DFT results

Crystal	Space group	System	Method	Remark	Specific surface energy [J/m^2]
hexagonal PtSbSr(11-20)	P-6m2	4.5 Å slab	r²SCAN+SOC	doubtful: it includes the strain energy of another functional's geometry	0.75
tetragonal Na2O4RbSb(1 0 0)	I-42m	11.9 Å slab	GGA-PBEsol	-	0.49
tetragonal PdSn2SrZn(1 0 0)	P4/nmm	4.5 Å slab	MACE-MPA-0 (machine-learned potential)	-	0.67
theta-CuGa2(0 0 1)	-	5.8 Å slab	GGA-PBEsol	-	1.03
monoclinic In2Sn(0 0 1)	C2/m	19.5 Å slab	BEEF-vdW	doubtful: it includes the strain energy of another functional's geometry	0.40
tetragonal VW(0 0 1)	P4/nmm	12.2 Å slab	HSE	doubtful: it includes the strain energy of another functional's geometry	4.13
Fe2P2O7	C2/m	(010) surface, 11.9 Å film	optPBE-vdW	doubtful: it includes the strain energy of another functional's geometry	0.57
monoclinic CuInY4(0 1 0)	P2_1/m	3.5 Å slab	HSE	doubtful: it includes the strain energy of another functional's geometry	1.15